Simulation summary

compound, case, functional, remark, result
amorphous SiO2 with 4.1 OH/nm², "reaction WF6 → WF5* + F* at a full inhibitor layer of (dimethylamino)trimethylsilane (bound by SiMe3(NMe2) + H* → SiC3H9* + C2H7N; 2.8 per nm²), 1.45 nm² cell", r²SCAN+rVV10, "not checked against measurements; from a constrained structure, not a true saddle; includes a rearrangement of the surface; one patch of a glass that a learned potential made; the slab has a lower form", "transition-state energy (relative to the separated reactants) 0.46 eV; activation barrier (from the adsorbed state) 0.80 eV; shift of the transition-state energy by the inhibitor (inhibited less uninhibited surface, each at its best site) 0.18 eV"
clean (0001) facet of Ru, "reaction [C4H9S]* + Ru(tmm)(CO)3 → [C4H9S]Ru(tmm)(CO)2* + CO (Ru(tmm)(CO)3 = tricarbonyl(trimethylenemethane)ruthenium) at a full inhibitor layer of butanethiol (bound by BuSH → C4H9S* + ½ H2; 5.7 per nm²), 1.57 nm² cell", r²SCAN+rVV10, "not checked against measurements; from a constrained structure, not a true saddle", transition-state energy (relative to the separated reactants) 6.05 eV; activation barrier (from the adsorbed state) 6.45 eV
amorphous Si3N4 with 4.3 NH2 and 4.3 NH per nm², "reaction N-H* + HfCl4 → N-HfCl3* + HCl at a full inhibitor layer of acetylacetone (enol) (bound by Hacac + NH2* → C5H7O2* + NH3; 3.4 per nm²), 1.16 nm² cell", rev-vdW-DF2//r²SCAN+rVV10, not checked against measurements; an unconfirmed saddle; its edge-sharing tetrahedra may be unusually reactive; one patch of a glass that a learned potential made; the slab has a lower form, "transition-state energy (relative to the separated reactants) 1.82 eV; activation barrier (from the adsorbed state) 3.11 eV; shift of the transition-state energy by the inhibitor (inhibited less uninhibited surface, each at its best site) 2.89 eV"
hydroxylated (0001) surface of α-Al2O3 with a bridging OH density of 15.3 nm⁻², "reaction O-H* + SiH(NMe2)3 → O-SiH(NMe2)2* + HNMe2 (first ligand exchange), 1.37 nm² cell", rev-vdW-DF2//r²SCAN+rVV10, r2SCAN+rVV10 missed its lab check on barriers, transition-state energy (relative to the separated reactants) 0.71 eV; reverse barrier (from the adsorbed products) 1.68 eV